DFT results

formula & space group & functional & result \\
\hline
orthorhombic Ba$_{2}$Al$_{3}$Si & #25 & DFT (r2SCAN) & C11 99.4 GPa; C12 18.9 GPa; C13 26.9 GPa; C22 74.6 GPa; C23 16.0 GPa; C33 109 GPa \\
ZrPdAu & I4mm & DFT (r2SCAN) & C11 208 GPa; C12 157 GPa; C13 117 GPa; C33 299 GPa; C44 63.3 GPa; C66 107 GPa \\
monoclinic Ni$_{2}$MnSe$_{4}$ & #12 & DFT (r2SCAN) & C46 -2.9 GPa \\
In(O2)F4 & C2/m & r2SCAN+rVV10 & C44 18.0 GPa; C55 22.0 GPa; C66 22.2 GPa; C15 2.4 GPa; C25 0.0 GPa; C35 22.1 GPa \\
MgHf4Zn & P4/mmm & DFT (r2SCAN) & C11 174 GPa; C12 23.4 GPa; C13 82.3 GPa; C33 89.9 GPa; C44 90.4 GPa; C66 45.1 GPa \\
monoclinic La$_{6}$ScIn$_{5}$ & #10 & DFT (r2SCAN) & C11 90.2 GPa; C12 36.6 GPa; C13 23.9 GPa; C22 53.5 GPa; C23 33.3 GPa; C33 78.6 GPa \\
monoclinic Na$_{4}$GeSe$_{4}$·14H$_{2}$O & #5 & r2SCAN+rVV10 & C11 33.9 GPa; C12 16.4 GPa; C13 18.0 GPa; C22 37.1 GPa; C23 15.7 GPa; C33 34.0 GPa \\
triclinic C$_{26}$H$_{24}$MnN$_{6}$O$_{2}$S$_{2}$ & #2 & r2SCAN+rVV10 & C24 4.7 GPa; C25 1.9 GPa; C26 1.3 GPa; C34 9.8 GPa; C35 3.2 GPa; C36 4.4 GPa \\
monoclinic Cs$_{4}$SnO$_{4}$ & #14 & r2SCAN+rVV10 & C44 8.4 GPa; C55 13.3 GPa; C66 6.3 GPa; C15 -2.1 GPa; C25 -0.9 GPa; C35 0.1 GPa \\
trigonal CaLaCu$_{2}$Ga$_{2}$ & #164 & DFT (r2SCAN) & C11 108 GPa; C12 59.5 GPa; C13 47.2 GPa; C33 58.9 GPa; C44 31.7 GPa; C14 -2.2 GPa \\
monoclinic KBi(NO$_{3}$)Cl$_{3}$ & #14 & DFT (r2SCAN) & C46 -0.7 GPa \\
orthorhombic Dy$_{3}$ReO$_{7}$ & #20 & DFT (r2SCAN) & C11 203 GPa; C12 90.8 GPa; C13 110 GPa; C22 311 GPa; C23 129 GPa; C33 317 GPa \\
monoclinic Tb$_{5}$S$_{7}$ & #12 & DFT (r2SCAN) & C11 133 GPa; C12 56.3 GPa; C13 61.1 GPa; C22 160 GPa; C23 46.4 GPa; C33 134 GPa \\
monoclinic ordered Ba$_{0.3}$Ca$_{0.7}$ & #12 & DFT (r2SCAN) & C44 13.1 GPa; C55 12.7 GPa; C66 15.1 GPa; C15 -4.0 GPa; C25 1.2 GPa; C35 3.1 GPa \\
BiMnIrO6 & P42nm & r2SCAN+U & C11 186 GPa; C12 128 GPa; C13 123 GPa; C33 313 GPa; C44 36.1 GPa; C66 151 GPa \\
orthorhombic Ag$_{3}$GeF$_{6}$ & #58 & DFT (r2SCAN) & C11 80.8 GPa; C12 33.8 GPa; C13 53.5 GPa; C22 101 GPa; C23 50.8 GPa; C33 66.7 GPa \\
orthorhombic ZrCoNi & #74 & DFT (r2SCAN) & C11 240 GPa; C12 113 GPa; C13 119 GPa; C22 303 GPa; C23 132 GPa; C33 225 GPa \\
FeZnGe & Pmmm & DFT (r2SCAN) & C11 176 GPa; C12 67.2 GPa; C13 67.6 GPa; C22 228 GPa; C23 9.0 GPa; C33 168 GPa \\
Rb2NaNpF6 & P-1 & DFT (r2SCAN) & C45 0.2 GPa; C46 -0.3 GPa; C56 2.8 GPa \\
trigonal ordered W$_{0.25}$Mo$_{0.75}$Te$_{0.5}$SeS$_{0.5}$ & #156 & r2SCAN+rVV10 & C11 182 GPa; C12 48.6 GPa; C13 11.7 GPa; C33 50.2 GPa; C44 15.9 GPa; C14 -0.2 GPa \\
monoclinic C$_{8}$H$_{13}$NO$_{2}$ & #4 & r2SCAN+rVV10 & C11 24.3 GPa; C12 5.0 GPa; C13 8.4 GPa; C22 25.0 GPa; C23 6.7 GPa; C33 13.6 GPa \\
tetragonal RuPd & #129 & DFT (r2SCAN) & C11 467 GPa; C12 85.9 GPa; C13 171 GPa; C33 341 GPa; C44 117 GPa; C66 87.7 GPa \\
hexagonal TmFe₆Sn₆ & P6/mmm & DFT (r2SCAN) & C11 202 GPa; C12 61.0 GPa; C13 42.6 GPa; C33 254 GPa; C44 48.7 GPa \\
CsCaP3O9 & Pnma & DFT (r2SCAN) & C44 21.8 GPa; C55 31.8 GPa; C66 25.1 GPa \\
monoclinic La$_{6}$GeSb$_{5}$ & #12 & r2SCAN+rVV10 & C11 91.3 GPa; C12 33.3 GPa; C13 46.3 GPa; C22 92.3 GPa; C23 47.2 GPa; C33 77.9 GPa \\
C8H5CuN2O2 & P21/c & r2SCAN+rVV10 & C44 10.7 GPa; C55 3.5 GPa; C66 13.6 GPa; C15 -0.2 GPa; C25 1.1 GPa; C35 3.9 GPa \\
orthorhombic Fe$_{2}$ZrGa & #51 & DFT (r2SCAN) & C11 206 GPa; C12 96.1 GPa; C13 63.9 GPa; C22 236 GPa; C23 95.9 GPa; C33 208 GPa \\
monoclinic LaScW$_{2}$C$_{3}$ & #8 & DFT (r2SCAN) & C46 -10.0 GPa \\
Zr4Co2In5 & P2/m & DFT (r2SCAN) & C11 169 GPa; C12 58.4 GPa; C13 59.7 GPa; C22 169 GPa; C23 69.4 GPa; C33 186 GPa \\
tetragonal Rb$_{2}$CoF$_{4}$ & #139 & r2SCAN+U & C11 87.9 GPa; C12 29.9 GPa; C13 27.3 GPa; C33 80.6 GPa; C44 12.3 GPa; C66 27.9 GPa \\
hexagonal MnInO$_{3}$ & #194 & r2SCAN+U & C11 260 GPa; C12 169 GPa; C13 135 GPa; C33 301 GPa; C44 99.6 GPa \\
monoclinic Sn$_{3}$AsTeS & #11 & r2SCAN+rVV10 & C11 52.0 GPa; C12 38.1 GPa; C13 9.7 GPa; C22 68.8 GPa; C23 14.7 GPa; C33 48.4 GPa \\